Simulation summary

titanium silver sulfide Ti3Ag3S8 (No. 166), neutral xenon interstitial, 28-atom simulation cell by TASK (remark: doubtful: the average over energy may be far from the value at the Fermi level itself, and can even change the other way) => electronic DOS in a window of about ±0.4 eV centered on the Fermi energy 0.254 states/eV per atom
In2Al2PSbAs2 (Cmm2) by MACE-MPA-0 (machine-learned potential) => formation enthalpy -0.29 eV per atom
Ca6ZrSe8 (I4/mmm) by MGGAC => calculated maximum gap around the Fermi energy 2.398 eV, calculated energy gap between occupied and unoccupied states 2.398 eV
Pb4SeSnTe4 (No. 166), gallium on the tin site, on 1 of 4 sublattice sites by r2SCAN => length of lattice vector a 4.517 Å, lattice parameter c 55.83 Å, mean distance between the dopant and its 6 nearest neighbours 3.126 Å, ΔV/V (per-atom volumes) -1.070 %
intermetallic TaCoCuAl (No. 216), (110) surface plane, t_film = 6.3 Å by r2SCAN => calculated Eg 0.00 eV
intermetallic In4Bi3 (No. 148) by PBEsol => electronic DOS in a window of about ±0.4 eV centered on the Fermi energy 0.487 states/eV per atom
potassium hafnium tantalum oxide K2HfTaO6 (No. 225), neutral vacancy on the potassium sublattice, 40-atom simulation cell by rev-vdW-DF2 => electronic DOS in a window of about ±0.4 eV centered on the Fermi energy 0.524 states/eV per atom
indium aluminum arsenide In2Al3As5 (No. 8), neutral aluminum-on-arsenic antisite defect (site 3 of 5), 30-site supercell, all Δμ = 0 relative to the elemental phases by PBEsol => defect formation enthalpy ΔHf 3.28 eV